First-principles data

ε-Ti2N in P42/mnm; DFT-r2SCAN; work of adhesion to Ni(111) by r2SCAN 3.22 J/m²